{"formula": "amorphous InGaZnO4 of low density (5.53 g/cm³)", "case": "Zn atom (bonded to 4 O; to 5 O without the defect; 3.78 Å from the defect) at interstitial H (charge -1; as a hydroxyl; nearest metals Zn at 2.3 Å, In at 2.6 Å, Zn at 2.9 Å, In at 2.9 Å and Ga at 2.9 Å)", "xc": "LAK on r2SCAN geometries", "remark": "such values missed their lab check; a learned potential made the glass; metals trap two of the electrons, and in HSE06 such forms are almost never as stable as charge +1", "quadrupole coupling C_Q of ⁶⁷Zn [MHz]": 28.4}